Computed values

r²SCAN-D4//ωB97X-D3(BJ) run on gas-phase dissociation Te(SiMe3)Cl → TeCl + SiMe3 (remark: not checked against measurements) finished: ΔE_diss(0 K) = 2.71 eV
PBE0-D3(BJ)//ωB97X-D3(BJ) run on gas-phase dissociation SiMeEt → SiEt + CH3 (remark: not checked against measurements) finished: ΔE_diss(0 K) = 3.06 eV